{"formula": "MnGa3", "sg": "Fmmm, #69", "xc": "r2SCAN", "density of states N(E) averaged over approximately EF ± 0.4 eV [states/eV per atom]": 0.401, "DOS spin polarization near EF [%]": -11.33, "polycrystalline shear modulus in the Voigt-Reuss-Hill approximation [GPa]": 26.56, "Young's modulus (Voigt–Reuss–Hill average) [GPa]": 70.39, "largest local spin magnetic moment μ_spin [μB]": 3.696, "shear sound speed (polycrystalline) [km/s]": 1.933}
{"formula": "Ga2AlB2As5", "sg": "Cm, #8", "case": "Ge at the B position (GeB) (site 1 of 2), 1 in 12", "xc": "PBEsol", "remark": "doubtful", "computed largest energy gap near the Fermi level [eV]": 0.250}